| Crystal | Space group | Case | Method | Remark | Result |
|---|---|---|---|---|---|
| (110)-oriented Zr₂Al₃ surface | P4/m | 9.4 Å thick film | hybrid DFT (HSE06) | - | density of states within about 0.2 eV of the Fermi level 0.505 states/eV per atom |
| PdNiCu4 | P4/mmm | (101) surface, 10.2 Å film | BEEF-vdW | - | density of states within about 0.2 eV of the Fermi level 0.559 states/eV per atom |
| La₃RhNi₂Sn₃ | - | (10-10) surface slab, approximately 13 Å thick, indexed in the unit cell of the ordered structure | SG4 | - | density of states within about 0.2 eV of the Fermi level 0.582 states/eV per atom |
| (100)-oriented Rh₂Pt surface | Pnma | 10.8 Å thick film | AM05 | - | density of states within about 0.2 eV of the Fermi level 1.810 states/eV per atom |
| (100)-oriented YIr₂GaSi surface | P4/nmm | 8.1 Å thick film | HSE12s | - | density of states within about 0.2 eV of the Fermi level 0.509 states/eV per atom |
| (11-20)-oriented SrPtGa surface | P-6m2 | 8.6 Å thick film | hybrid DFT (HSE06) | doubtful | density of states within about 0.2 eV of the Fermi level 0.386 states/eV per atom |
| (110)-oriented ZrTi₂Mn surface | P4/mmm | 6.4 Å thick film | DFT (LDA) | - | density of states within about 0.2 eV of the Fermi level 1.412 states/eV per atom |
| TiTaMn | I4mm | - | r²SCAN+rVV10 | - | density of states within about 0.2 eV of the Fermi level 0.868 states/eV per atom; mean Fermi velocity 3.373 10⁵ m/s |
| Ti₄SiBi₂ | - | (101) surface slab, thickness t ≈ 9 Å (ordered-cell indices), Zr substitution at the outermost Ti sites | HSEsol | - | density of states within about 0.2 eV of the Fermi level 0.650 states/eV per atom |
| (001)-oriented MgHf₂S₄ surface | C2/m | 11.0 Å thick film | WC | doubtful | density of states within about 0.2 eV of the Fermi level 0.439 states/eV per atom |
| MgZr₂ | - | (10-11) surface slab, t ≈ 14 Å, outermost Mg atoms replaced with Cd | TM | - | density of states within about 0.2 eV of the Fermi level 0.909 states/eV per atom |
| YPt₄Ge | - | (001) surface slab, approximately 14 Å thick, indexed in the unit cell of the ordered structure | DFT (r2SCAN) | - | density of states within about 0.2 eV of the Fermi level 0.375 states/eV per atom |